## bcc molybdenum (110) junction with an approximately 7 Å thick melt-quenched Mo2O5 film at the interface, best of 3 small samples by total energy, bottom/middle/top order, close-packed rows ∥ close-packed rows
r²SCAN + Landauer transport results
remark: this method missed its lab check on sharp joins of pure metals; a learned potential made the glass; the film has reacted with the leads
specific resistance for spin-up electrons: 15.2 fΩ m²
specific resistance of the spin-down channel: 17.0 fΩ m²

## Co at the grain boundary of a Σ7 (321)[-111] symmetric tilt bicrystal of fcc Rh, substitutional solute on the Rh site, 1.23 atoms nm⁻²
LDA + Landauer transport results
remark: the same calculation in r2SCAN missed its lab check on pure metals' clean boundaries; what a magnetic solute adds depends strongly on the functional; may not be converged
specific resistance for spin-up electrons: 0.981 fΩ m²
specific resistance of the spin-down channel: 1.03 fΩ m²

## the Σ51 (117)[1-10] symmetric tilt grain boundary in CsCl-type RuAl
LDA + Landauer transport results
remark: the same calculation in r2SCAN missed its lab check on pure metals' clean boundaries; its magnetic state is unsure
specific resistance for spin-up electrons: 1.18 fΩ m²
specific resistance of the spin-down channel: 1.18 fΩ m²

## Mn in the Σ = 5 (210) symmetric tilt boundary of fcc Cu, tilt axis [001], substitutional solute on the Cu site, 7.0 atoms nm⁻²
r²SCAN + Landauer transport results
remark: this method missed its lab check on pure metals' clean boundaries; what a magnetic solute adds depends strongly on the functional; may not be converged
specific resistance for spin-up electrons: 0.369 fΩ m²
specific resistance of the spin-down channel: 0.885 fΩ m²

## Σ3 (111)[1-10] symmetric tilt grain boundary of CsCl-structured NiAl with substitutional Mn on Al sites, 7.04 at/nm² of solute
LDA + Landauer transport results
remark: the same calculation in r2SCAN missed its lab check on pure metals' clean boundaries; what a magnetic solute adds depends strongly on the functional; may not be converged
specific resistance for spin-up electrons: 1.40 fΩ m²
specific resistance of the spin-down channel: 6.14 fΩ m²

## the (20-21)[1-210] symmetric tilt grain boundary in hcp Ti
LDA + Landauer transport results
remark: the same calculation in r2SCAN missed its lab check; the boundary changed form in its last relaxation; its magnetic state is unsure
specific resistance for spin-up electrons: 3.65 fΩ m²
specific resistance of the spin-down channel: 3.65 fΩ m²

## Mn at the Σ11 [1-10] symmetric tilt grain boundary with (113) boundary plane in fcc Ir, substitutional solute on the Ir site, 1.17 atoms nm⁻²
r²SCAN + Landauer transport results
remark: this method missed its lab check on pure metals' clean boundaries; what a magnetic solute adds depends strongly on the functional; may not be converged
specific resistance for spin-up electrons: 0.657 fΩ m²
specific resistance of the spin-down channel: 0.695 fΩ m²

## Ti(hcp)/Mo(bcc) interface in the (0001)/(110) orientation, stack given from the bottom up, 14/15 in-plane cell matching, maximum strain 0.7%, parallel close-packed rows
r²SCAN + Landauer transport results
remark: this method missed its lab check; an idealized interface; may not be converged
specific resistance for spin-up electrons: 4.35 fΩ m²
specific resistance of the spin-down channel: 5.10 fΩ m²

## the C11b MoSi2(110) / 11.3 Cl atoms per nm² / C11b MoSi2(110) junction, listed from the bottom up, close-packed rows parallel
PBEsol + Landauer transport results
remark: the same calculation in r2SCAN missed its lab check on sharp joins of pure metals; an idealized interface; sensitive to the cell, as the crystal has few channels
specific resistance for spin-up electrons: 170 fΩ m²
specific resistance of the spin-down channel: 153 fΩ m²

## Mn impurity at the hcp Ru (10-13)[1-210] symmetric tilt GB, substitutional solute on the Ru site, 2.25 atoms nm⁻²
r²SCAN + Landauer transport results
remark: this method missed its lab check on pure metals' clean boundaries; the functionals differ widely on the added resistance; what a magnetic solute adds depends strongly on the functional; may not be converged
specific resistance for spin-up electrons: 0.759 fΩ m²
specific resistance of the spin-down channel: 0.827 fΩ m²

## Mn occupying Ti sites at the (011) twin plane in C54 TiSi2, solute loading 3.53 atoms nm⁻², a the shortest axis, c the longest
LDA + Landauer transport results
remark: the same calculation in r2SCAN missed its lab check on pure metals' clean boundaries; the solute hardly binds there; the solute's site lies off the boundary plane; what a magnetic solute adds depends strongly on the functional; the functionals differ on the solute's moment; may not be converged; its magnetic state is unsure
specific resistance for spin-up electrons: 4.32 fΩ m²
specific resistance of the spin-down channel: 4.32 fΩ m²

## Co on the Si site at the (110) twin boundary in MnP-type NiSi, 2.94 at/nm² of solute
LDA + Landauer transport results
remark: the same calculation in r2SCAN missed its lab check on pure metals' clean boundaries; what a magnetic solute adds depends strongly on the functional; may not be converged
specific resistance for spin-up electrons: 3.06 fΩ m²
specific resistance of the spin-down channel: 3.27 fΩ m²

## (101) symmetric tilt grain boundary about the [010] axis in θ-CuAl2, with Co replacing Al, 4.34 at/nm² of solute
LDA + Landauer transport results
remark: the same calculation in r2SCAN missed its lab check on pure metals' clean boundaries; a lower structure of the clean boundary exists; what a magnetic solute adds depends strongly on the functional; the functionals differ on the solute's moment; may not be converged; its magnetic state is unsure
specific resistance for spin-up electrons: 1.75 fΩ m²
specific resistance of the spin-down channel: 1.75 fΩ m²

## CsCl-type NiAl(110) / about 10 Å of melt-quenched Ti2ON / CsCl-type NiAl(110) junction, best of 3 small samples by total energy, bottom/middle/top order, close-packed rows ∥ close-packed rows
PBEsol + Landauer transport results
remark: the same calculation in r2SCAN missed its lab check on sharp joins of pure metals; a learned potential made the glass; its magnetic state is unsure
specific resistance for spin-up electrons: 7.96 fΩ m²
specific resistance of the spin-down channel: 7.96 fΩ m²

## the MnP-type NiSi(010) / 4 atomic planes of hcp Ti(0001) / MnP-type NiSi(010) junction, listed from the bottom up, matched at 1:4:1 surface cells, strained by up to 3.4%, each crystal's close-packed rows turned from the last one's by 13° then 13°
LDA + Landauer transport results
remark: the same calculation in r2SCAN missed its lab check on sharp joins of pure metals; an idealized interface; a layer is distorted or partly rebuilt; its magnetic state is unsure
specific resistance for spin-up electrons: 6.38 fΩ m²
specific resistance of the spin-down channel: 6.38 fΩ m²

## hcp Ru(0001) / 12 atomic planes of O-terminated rutile RuO2(100) / hcp Ru(0001) junction, ordered bottom → top, 12:5:12 lateral supercell, strained ≤3%, close-packed directions in parallel
r²SCAN + Landauer transport results
remark: this method missed its lab check on sharp joins of pure metals; an idealized interface; a layer is distorted or partly rebuilt; a lower structure may exist
specific resistance for spin-up electrons: 8.16 fΩ m²
specific resistance of the spin-down channel: 6.72 fΩ m²

## Ti substituting for Al at the Σ5 (310)[001] symmetric tilt grain boundary in L12 Al3Sc, 1.89 solute atoms per nm²
r²SCAN + Landauer transport results
remark: this method missed its lab check on pure metals' clean boundaries; what a magnetic solute adds depends strongly on the functional; the functionals differ on the solute's moment; may not be converged
specific resistance for spin-up electrons: 3.79 fΩ m²
specific resistance of the spin-down channel: 3.69 fΩ m²

## bcc Mo(110) / about 7 Å of melt-quenched MoO2 / fcc Rh(111) junction, the lowest in energy of 3 small samples, listed from the bottom up, matched at 14:15 surface cells, strained by up to 1.7%, each crystal's close-packed rows turned from the last one's by 11°
r²SCAN + Landauer transport results
remark: this method missed its lab check on sharp joins of pure metals; a learned potential made the glass
specific resistance for spin-up electrons: 24.8 fΩ m²
specific resistance of the spin-down channel: 40.9 fΩ m²

## Mn at the symmetric Σ5 (310)[001] tilt GB in Mo (bcc), substitutional solute on the Mo site, 3.19 atoms nm⁻²
LDA + Landauer transport results
remark: the same calculation in r2SCAN missed its lab check on pure metals' clean boundaries; the functionals differ widely on the added resistance; what a magnetic solute adds depends strongly on the functional; the functionals differ on the solute's moment; may not be converged
specific resistance for spin-up electrons: 1.49 fΩ m²
specific resistance of the spin-down channel: 1.23 fΩ m²

## the D022 Al3Ti(112) / 7.3 O atoms per nm² / D022 Al3Ti(112) junction, listed from the bottom up, close-packed rows parallel, the two leads aligned
LDA + Landauer transport results
remark: the same calculation in r2SCAN missed its lab check on sharp joins of pure metals; an idealized interface; its magnetic state is unsure; a lower structure may exist
specific resistance for spin-up electrons: 3.48 fΩ m²
specific resistance of the spin-down channel: 3.48 fΩ m²

## bcc Mo(110) / 15 atomic planes of O-terminated monoclinic MoO2(010) / bcc Mo(110) junction, layers given from bottom to top, coincidence supercell of 12:3:12 surface cells, strain ≤ 2.8%, close-packed directions rotated by 12° then 12° from one crystal to the next
LDA + Landauer transport results
remark: the same calculation in r2SCAN missed its lab check on sharp joins of pure metals; an idealized interface; a layer is distorted or partly rebuilt; its magnetic state is unsure
specific resistance for spin-up electrons: 8.80 fΩ m²
specific resistance of the spin-down channel: 8.80 fΩ m²

## B20 CoSi(001) / about 10 Å of melt-quenched TaN / B20 CoSi(001) junction, best of 3 small samples by total energy, bottom/middle/top order, close-packed rows ∥ close-packed rows
LDA + Landauer transport results
remark: the same calculation in r2SCAN missed its lab check on sharp joins of pure metals; a learned potential made the glass; sensitive to the cell, as the crystal has few channels; its magnetic state is unsure
specific resistance for spin-up electrons: 109 fΩ m²
specific resistance of the spin-down channel: 108 fΩ m²

## the Si-terminated fluorite CoSi2(111) / B20 CoSi(001) junction, listed from the bottom up, matched at 5:3 surface cells, strained by up to 2.5%, each crystal's close-packed rows turned from the last one's by 7°
LDA + Landauer transport results
remark: the same calculation in r2SCAN missed its lab check on sharp joins of pure metals; an idealized interface; sensitive to the cell, as the crystal has few channels; its magnetic state is unsure
specific resistance for spin-up electrons: 44.5 fΩ m²
specific resistance of the spin-down channel: 44.5 fΩ m²

## Co substituting for Si at the Σ3 (112)[1-10] symmetric tilt grain boundary in fluorite CoSi2, 0.96 at/nm² of solute
PBEsol + Landauer transport results
remark: the same calculation in r2SCAN missed its lab check on pure metals' clean boundaries; what a magnetic solute adds depends strongly on the functional; the functionals differ on the solute's moment; may not be converged
specific resistance for spin-up electrons: 3.30 fΩ m²
specific resistance of the spin-down channel: 3.26 fΩ m²

## the B20 CoSi(001) / 7 atomic planes of N-terminated rock-salt TiN(111) / B20 CoSi(001) junction, listed from the bottom up, matched at 5:12:5 surface cells, strained by up to 2.4%, each crystal's close-packed rows turned from the last one's by 7° then 7°
PBEsol + Landauer transport results
remark: the same calculation in r2SCAN missed its lab check on sharp joins of pure metals; an idealized interface; may not be converged; sensitive to the cell, as the crystal has few channels; its magnetic state is unsure
specific resistance for spin-up electrons: 71.8 fΩ m²
specific resistance of the spin-down channel: 67.1 fΩ m²

## the bcc W(110) / about 10 Å of melt-quenched Ti2ON / bcc W(110) junction, the lowest in energy of 3 small samples, listed from the bottom up, close-packed rows parallel
r²SCAN + Landauer transport results
remark: this method missed its lab check on sharp joins of pure metals; a learned potential made the glass; the film has reacted with the leads
specific resistance for spin-up electrons: 12.3 fΩ m²
specific resistance of the spin-down channel: 13.0 fΩ m²

## the bcc Mo(110) / 28.4 O atoms per nm² / fcc Cu(111) junction, listed from the bottom up, matched at 11:14 surface cells, strained by up to 1.7%, each crystal's close-packed rows turned from the last one's by 4°
LDA + Landauer transport results
remark: the same calculation in r2SCAN missed its lab check on sharp joins of pure metals; an idealized interface; its magnetic state is unsure
specific resistance for spin-up electrons: 8.84 fΩ m²
specific resistance of the spin-down channel: 8.84 fΩ m²

## fcc iridium (111) junction with a 2-atomic-plane hcp titanium (0001) liner, bottom layer first, near-coincidence cell with 16, 13 and 16 surface unit cells, strain no more than 1.8%, twist angles between neighbouring crystals' close-packed directions θ1 = 14°, θ2 = 14°, parallel lead orientations (no twin)
PBEsol + Landauer transport results
remark: the same calculation in r2SCAN missed its lab check on sharp joins of pure metals; an idealized interface; a layer is distorted or partly rebuilt; its magnetic state is unsure; a lower structure may exist
specific resistance for spin-up electrons: 3.27 fΩ m²
specific resistance of the spin-down channel: 3.27 fΩ m²

## Cu(111)/RuAl(110) interface (fcc/CsCl structure), stack order bottom → top, 12:5 coincidence-lattice match, strained by at most 1.9%, twist angle 5° between consecutive crystals' close-packed rows
LDA + Landauer transport results
remark: the same calculation in r2SCAN missed its lab check on sharp joins of pure metals; an idealized interface; its magnetic state is unsure
specific resistance for spin-up electrons: 1.95 fΩ m²
specific resistance of the spin-down channel: 1.95 fΩ m²

## Σ11 (113) twin boundary in B20 CoSi
PBEsol + Landauer transport results
remark: the same calculation in r2SCAN missed its lab check on pure metals' clean boundaries; sensitive to the cell, as the crystal has few channels; its magnetic state is unsure
specific resistance for spin-up electrons: 67.1 fΩ m²
specific resistance of the spin-down channel: 67.1 fΩ m²

## hcp Ru(0001) / 14.7 O atoms per nm² / CsCl-type NiAl(110) junction, stack given from the bottom up, 13/7 in-plane cell matching, maximum strain 1.1%, parallel close-packed rows
r²SCAN + Landauer transport results
remark: this method missed its lab check on sharp joins of pure metals; an idealized interface; a lower structure may exist
specific resistance for spin-up electrons: 5.57 fΩ m²
specific resistance of the spin-down channel: 5.54 fΩ m²

## interface between two C40 VSi2(0001) slabs with 7 interfacial F atoms per nm², stacking from bottom to top, close-packed rows parallel
r²SCAN + Landauer transport results
remark: this method missed its lab check on sharp joins of pure metals; an idealized interface; its magnetic state is unsure; a lower structure may exist
specific resistance for spin-up electrons: 13.6 fΩ m²
specific resistance of the spin-down channel: 16.8 fΩ m²